compound; system; theory; remark; result
5-layer stack of WSe2 in AbA BcB CaC AcA CaC stacking; stacking written from the bottom layer up, anion sites capitalized; rev-vdW-DF2 with spin-orbit coupling; not checked against measurements; calculated band gap 0.91 eV
ZrO2 with the monoclinic P21/c structure and 6.25% cationic substitution by Ti; epitaxial constraint: polar phase (001), biaxial strain +2%, orientation of lowest energy for this phase, 1 SQS, Zr30Ti2O64; HSE06 on r2SCAN+rVV10 geometries; not checked against measurements; calculated band gap (counting any defect levels) 4.68 eV
HfO2 with the monoclinic P21/c structure and 6.25% cationic substitution by Si; epitaxial constraint: polar phase (111), biaxial strain +3%, orientation of lowest energy for this phase, 1 SQS, Hf30Si2O64; HSE06 on r2SCAN+rVV10 geometries; not checked against measurements; calculated band gap (counting any defect levels) 5.64 eV
wurtzite AlN with In on 25% of the cation sites, with the dopants filling adjacent basal planes in turn; stress-free, Al36In12N48 cell, uniform polarization reversal through the layered hexagonal structure; HSE06 on r2SCAN+rVV10 geometries; -; calculated band gap (at the transition state) 3.53 eV